ordered Ga0.125Al0.875N (Cm), Mg substituting for Ga, optimal growth conditions for forming the defect
functional: r²SCAN with HSE06 band edges
remark: further charges may be stable
defect formation energy with EF halfway between the VBM and CBM: 0.50 eV

BaNb4O6 (P4/mmm), (100) surface, ending in Nb3O3 over BaNbO3
functional: r²SCAN
work function Φ: 3.26 eV

PuGa2 (P6/mmm), (10-10) facet, outermost layer Ga, subsurface Pu
functional: r²SCAN
azimuthally averaged tensile surface stress: 1.7 N/m

ordered Ba0.25Sr0.75ZrO3 (Pm), (010) facet, outermost layer O, subsurface O and 2 Zr, from the bulk band edges
functional: HSE
electron affinity χ: 1.32 eV

CrTe2 (P-3m1)
functional: r²SCAN+rVV10
net magnetic moment of the monolayer: 2.5 μB per formula unit
layer height h from lowest to highest nucleus: 3.36 Å
lattice strain on going from bulk to free-standing monolayer: -4.2 %
basal spacing of the crystal: 6.12 Å
minimum interlayer atom–atom distance: 3.76 Å

Mg(ClO4)2·2H2O (C2/m), (001) facet, outermost layer O, subsurface Cl, from the bulk band edges
functional: HSE
VBM depth below vacuum: 10.29 eV

Rb2Ni(H2P2O7)2·2H2O (P-1)
functional: r²SCAN+U
formation energy per atom: -1.93 eV/atom

NbS2 (R-3m), (10-110) facet, outermost layer a half-occupied layer of S, subsurface Nb
functional: r²SCAN+rVV10
vertical relaxation of surface sulfur (negative towards the centre of the slab): -0.10 Å

Cu3GaAl2Se6 (C2), (001) facet, outermost layer CuGaSe2, subsurface CuAlSe2 and CuGaSe2, from the bulk band edges
functional: r²SCAN
electron affinity χ: 4.04 eV

PdAuF4 (C2/c), (001) facet, outermost layer a half-occupied layer of Au, subsurface F
functional: r²SCAN
azimuthally averaged tensile surface stress: 0.8 N/m

Li4NpO5 (I4/m), (001) facet, outermost layer Li4NpO5, subsurface Li4NpO5
functional: r²SCAN
atom-projected moment m of the Np atoms closest to the surface: 0.93 Bohr magnetons

perovskite SrHfS3, Al substituting for Hf
functional: r²SCAN with HSE06 band edges
remark: further charges may be stable
trap level Et − Ev (−/3+): 0.70 eV
trap depth Ec − Et (−/3+): 1.63 eV

LiInMo3O8 (P3m1), Sn substituting for In
functional: r²SCAN with HSE06 band edges
remark: further charges may be stable
number of unpaired electrons (q = +1): 0.00
number of unpaired electrons (q = 0): 1

Ni8Pd (I4/mmm), (100) facet, outermost layer 3 Ni, subsurface Ni2Pd
functional: r²SCAN
atom-projected moment m of the Ni atoms closest to the surface: 0.96 Bohr magnetons

PrNi4B (P6/mmm), (10-11) facet, outermost layer a half-occupied layer of Pr, subsurface Ni
functional: r²SCAN
surface energy γ: 1.87 J m-2

As2Te2S (R-3m), neutral Te vacancy, Te-rich
functional: r²SCAN+rVV10
defect formation enthalpy ΔHf: 1.08 eV